We ran r2SCAN+SOC on the (100) surface of Pd5Au (Cmmm) (7.8 Å film) (remark: doubtful: it includes the strain energy of another functional's geometry) and found that its surface energy γ is 1.68 J m⁻².
When the (100) surface of Zr2PtGa2 intermetallic (P4/mbm, no. 127) (9.7-Å-thick slab) is calculated with MACE-MPA-0 (machine-learned potential), the surface energy γ is 1.64 J m⁻².
We ran r²SCAN on the (100) surface of calcium yttrium zirconium nitride (CaY3Zr2N6) (C2/m, no. 12) (7.1-Å-thick slab) and found that its surface energy γ is 1.40 J m⁻².
Measurements on Au (fcc, Fm-3m) find a mean surface energy of 1.4 J/m² (solid surface tension). When the (0001) surface of Au (Fm-3m) (9.8 Å film) is calculated with HSE (remark: doubtful: it includes the strain energy of another functional's geometry), the surface energy γ is 0.80 J m⁻².
We ran WC on the (110) surface of NbW2Mo intermetallic (F-43m, no. 216) (6.7-Å-thick slab) (remark: doubtful: it includes the strain energy of another functional's geometry) and found that its surface energy γ is 3.45 J m⁻².
We ran PET-OMat-S (machine-learned potential) on the (100) surface of Y2Au2Bi intermetallic (P4/mbm, no. 127) (11.8-Å-thick slab) and found that its surface energy γ is 0.88 J m⁻².
When the (100) surface of BaSrMg2Bi4 (I4mm) (11.6 Å film) is calculated with SOGGA (remark: doubtful: it includes the strain energy of another functional's geometry), the surface energy γ is 0.69 J m⁻².
When the (100) surface of scandium zirconium silicide (ScZrSi) (P4/nmm, no. 129) (8.0-Å-thick slab) is calculated with HSE (remark: doubtful: it includes the strain energy of another functional's geometry), the surface energy γ is 1.65 J m⁻².